| Compound | Symmetry | Case | Theory | Result |
|---|---|---|---|---|
| Ca2BiS | R-3m | (11-20) surface, 4.0 Å film | DFT (PBEsol) | work function 2.95 eV |
| Cu2Au3Pd3 | Immm | (100) facet, 5.9 Å film | rev-vdW-DF2 | work function 5.36 eV |
| Ni3Pd2Co2 | Imm2 | - | DFT (r2SCAN) | lattice constant a 2.581 Å; lattice constant b 3.593 Å; lattice constant c 18.12 Å; density 10.01 g/cm³; mean distance to the nearest neighbour 2.482 Å; shortest distance between two atoms 2.374 Å |
| Rb2VCl4Br2 | I4/mmm | (100) surface, 10.6 Å film | HISS | largest spin moment on one atom 1.021 μB |
| SrBaGe3 | C2/c | point defect Bi(Ge) (site 2 of 3), 1 in 18 | DFT (PBEsol) | density of states within about 0.4 eV of the Fermi level 0.464 states/eV per atom |
| Cu4NiRh | P4/mmm | (110) facet, 3.6 Å film | DFT (PBEsol) | mean distance to the nearest neighbour 2.423 Å; distance between the film's outermost nuclei 1.772 Å; shortest distance between two atoms 2.376 Å |
| TbBa2SbO6 | Fm-3m | (110) facet, 8.9 Å film | hybrid DFT (HSE06) | magnetic moment 0.60 μB per atom |
| Pd2CuIn4 | R-3m | (10-11) surface, 7.3 Å film | hybrid DFT (HSE06) | density of states within about 0.2 eV of the Fermi level 0.339 states/eV per atom |